Computed values

Ba2Fe2O8SrTi (P4/mmm, #123); r2SCAN+U; mean atomic volume 13.2 Å³ per atom
GaSe8Y4 (F-43m, #216); r2SCAN+rVV10; bulk modulus 43 GPa
C15CsNb30O6 (P-31m, #162), face: (2 -1 5); DFT-r2SCAN; area fraction of {2−15} facets in the Wulff shape 22 %
S22W7 (P1, #1); r2SCAN+rVV10; formation enthalpy -0.64 eV/atom
vanadium(IV) sulfide (VS2) (R-3m, #166); r2SCAN+rVV10; mean atomic volume 23.4 Å³ per atom
Cs6Ge8Mg (221) (Pa-3, #205); DFT-r2SCAN (remark: may be polar); surface energy 0.24 J m-2
MgS4Sb2 (Pnma, #62); DFT-r2SCAN; G 20 GPa; Young modulus 48 GPa
BPt2Y (P6_222, #180); DFT-r2SCAN; crystal density 12.49 g/cm³; E_compound − E_competing phases -84 meV atom⁻¹; energy of cohesion 6.50 eV/atom; electronic DOS g(EF) 0.20 per eV per atom